Task: estimate the PBEsol result for neutral O_i in NiCo2Si6 [P-3m1] (calculated in a cell of 36 atoms).
Answer: DOS within ~0.4 eV of E_F 0.244 states/eV per atom